Na2Au2In in P4/mbm by r²SCAN => net spin moment 0.00 Bohr magnetons per atom
foordite SnNb<sub>2</sub>O<sub>6</sub> by HSE06 => net spin moment 0.00 Bohr magnetons per atom